[r2SCAN] NaZn9Ga2 (space group I41/amd), (411) surface (remark: perhaps lowered by a distortion): surface formation energy = 0.80 J/m2